Computed values

compound; symmetry; system; method; remark; result
MoAu; Pmmn, #59; on the lattice of TaAu; rSCAN; doubtful; average Fermi velocity 3.738 10⁵ m/s
La3YAl4S12; Pm, #6; -; r²SCAN; -; "ρ 4.071 g/cm^3; average nearest-neighbour interatomic distance 2.487 Å; lattice parameter along the a axis 6.390 Å; cell parameter along the b axis 9.219 Å; lattice constant c 6.912 Å; β angle of the conventional unit cell 90.08 °"
EuMoCoP2; I-4m2, #119; -; r²SCAN; doubtful: it relaxed to a cell whose proportions differ from the given one's by over 8%; "mean density of states in a window of roughly ±0.2 eV centred on E_F 0.921 states/eV per atom; spin polarization around the Fermi energy 49.80 %; Hill shear modulus 30.36 GPa; E_VRH 80.60 GPa; c11 169.2 GPa; c12 67.77 GPa"
HfAgGa2; P4/mmm, #123; on the lattice of NbAgGa2; GGA-PBEsol; -; "phonon contribution to the basal-plane electrical resistivity at 300 K 14.76 uOhm cm; phonon contribution to the c-axis resistivity at 300 K 8.849 uOhm cm; electron-phonon coupling parameter 0.278; mean free path of electrons at 300 K 12.36 nm"
Ag4Sn; I4/m, #87; -; r2SCAN+rVV10; -; computed bandgap energy 0.00 eV
Ga3Al4As7; I-4m2, #119; -; GGA-PBEsol; -; mean atomic volume 22.8 Å3/atom
ordered AlAs0.25Sb0.75; R3m, #160; -; HSE06; -; m_e* 0.14 m₀
ordered Zn0.5Mg0.5S; P4/mmm, #123; -; r2SCAN+D4; -; formation energy from the elements -1.24 eV atom⁻¹